First-principles data

Crystal & Symmetry & System & Theory & Remark & Result \\
\hline
amorphous InGaZnO4 (cooled at 270 K/ps) & - & O atom (bonded to 2 In and 2 Zn at 1.90 to 2.23 Å), defect-free, quenched sample 7 & HSE06 on r2SCAN geometries & such values missed their lab check; a learned potential made the glass & electric quadrupole coupling constant C_Q of the O-17 nucleus 2.72 MHz \\
quartz (SiO₂) & P3₂21, no. 154 & complex formed by phosphorus incorporated on the silicon sublattice and a missing silicon atom (P_{Si}–v_{Si}), charge 0, spin 1/2, about C1 symmetry, nucleus: Si with 4 O at 1.60 to 1.62 Å, 3.59 Å from the atom with the most spin & DD-PBE0 on HSE06 geometries & - & Voronoi atomic spin population ρ 0.000 electrons \\